DFT results

* Ag1 Cd11 Hg12 O24 (#12): r2SCANh theoretical Eg 1.59 eV
* Gd2 O15 W4 (#2): r²SCAN theoretical Eg 3.56 eV